1. Cu6InSn in P-6m2, +1.5% biaxial strain in the (0001) plane, other dimensions held: r2SCAN density of states within about 0.2 eV of the Fermi level 0.301 states/eV per atom, energy relative to the unstrained cell 4.302 meV/atom, mean in-plane stress, positive in tension 3.566 GPa
2. FrCrS2 in R-3m, spins up-up-down-down: r2SCAN largest spin moment on one atom 2.825 μB, energy relative to the parallel start 56.91 meV per Cr atom
3. Pd5Cu3 in P4/mmm, on the lattice of Au5Cu3: PBEsol calculated band gap 0.00 eV
4. Rh3Cu7 in Cm: PBEsol volume 12.1 Å³ per atom
5. ZrAl6 in Fm-3m: r2SCAN formation energy -0.21 eV per atom
6. ReIr8 in I4/mmm: PET-OMat-S (machine-learned potential) bulk modulus 333 GPa
7. CaAu2Sn7 in I4/mmm, +1.5% uniaxial strain along [001]: r2SCAN volume 26.3 Å³ per atom
8. Au6Sn2Bi3Sb in Amm2, +1.6% uniaxial strain along [001], other dimensions held: PBEsol density of states within about 0.4 eV of the Fermi level 0.434 states/eV per atom, energy relative to the unstrained cell 2.905 meV/atom, uniaxial stress, positive in tension 2.293 GPa